Simulation summary

- Cs33 O34 Ti9 (space group R3, No. 146): r2SCAN+U crystallographic density Dx 4.24 g/cm³, energy relative to competing phases 125 meV/atom
- Al1 Cu1 Ni1 Sc1 (space group F-43m, No. 216), (210) face, no spin: DFT-r2SCAN (remark: perhaps lowered by a distortion) surface energy γ 1.79 J/m^2
- Cu1 Ga1 Mo2 O8 (space group P2/c, No. 13): DFT-r2SCAN formation enthalpy -1.89 eV atom⁻¹
- As1 Ca3 P1 (space group Pnma, No. 62): DFT-r2SCAN net magnetic moment μ 0.00 μ_B/atom
- ZnTaN2 (space group P63mc): DFT-r2SCAN mean atomic volume 11.2 Å^3/atom
- barium cuprate (space group Cmcm, No. 63): DFT-HSE06 maximum local moment m_max 0.68 μB, volume magnetization μ0M 0.16 T
- zinc diiodide (space group P-4m2, No. 115): DFT-r2SCAN formation enthalpy -0.70 eV atom⁻¹; vs experiment: ZnI2 (I41/acd): formation enthalpy -49.72 kcal/mol (298 K)
- Cr2RuS5 (space group C2/c): r2SCAN+rVV10 calculated minimum vertical gap between the valence and conduction bands 0.42 eV
- Sm5Fe2Ga (space group I4/mcm): DFT-r2SCAN shear modulus μ 17 GPa, E 47 GPa
- FeB (space group Cmcm), (111) surface: DFT-r2SCAN surface energy γ 2.17 J/m^2
- In3C (space group Pmma): DFT-r2SCAN mean atomic volume 22.6 Å^3/atom
- Cu1 Ni1 O3 Zn1 (space group P-1, No. 2): r2SCAN+U maximum local moment m_max 1.67 μB, volume magnetization μ0M 0.00 T, energy of the lowest non-ferromagnetic order relative to the ferromagnetic state -42 meV per magnetic atom
- Cu1 Li1 Mg3 Se4 (space group P-43m, No. 215), no spin: DFT-r2SCAN mean atomic volume 23.7 Å^3/atom
- BiV5O10 (space group P1): r2SCAN+U net magnetic moment μ 0.44 μ_B/atom
- Ru1 Si1 Ti2 (space group Cm, No. 8): DFT-r2SCAN crystallographic density Dx 6.37 g/cm³, energy relative to competing phases 68 meV/atom, atomization energy per atom 5.87 eV atom⁻¹, total DOS at the Fermi energy 0.44 per eV per atom
- perovskite copper(II) selenite: a test of r2SCAN+U+rVV10's magnetic order (no splitting calculated) (remark: not an altermagnet) HSE06 mean altermagnetic band splitting 0.000 eV